Crystal  Symmetry  Functional  Resistivity ρ at 300 K [micro-ohm cm]
Y2Zn2Te  P-6m2  PBEsol  56.0
Zr4PtCu  I422  r2SCAN  79.7